First-principles data

- Rb₄Hf₅O₁₂ (#164): r2SCAN meta-GGA density 7.69 g/cm³, energy relative to competing phases -1 meV/atom, cohesive energy 6.47 eV/atom
- BaSi7P10 (P1): DD-RSH-CAM with spin-orbit coupling calculated electronic band gap 1.3 eV
- Ag3VO4 (I-42m): r2SCAN meta-GGA magnetic moment per atom 0.0 μ_B/atom
- Ce₅Nb₂O₁₂ (#12): r2SCAN meta-GGA average volume per atom 15 Å^3/atom